* MoCo2Zn (111) surface in Fm-3m: r2SCAN meta-GGA work function 4.76 eV
* La5Ge3 (021) surface in C2/m: r2SCAN meta-GGA work function 2.52 eV
* W9InAs2 (001) surface in P4/mmm: r2SCAN meta-GGA work function 3.74 eV
* ZrGa2Ge (171) surface in Cmcm: r2SCAN meta-GGA work function 4.13 eV
* LaNi2Ru3 (11-20) surface in P6/mmm: r2SCAN meta-GGA work function 3.81 eV
* Al3C in R-3m, (10-17) surface: r2SCAN meta-GGA work function 3.92 eV
* ZrRuIr2 (110) surface in P4/mmm: r2SCAN meta-GGA work function 4.37 eV
* Ti3CuAu2 (021) surface in Pmma: DFT (PBEsol) work function 4.00 eV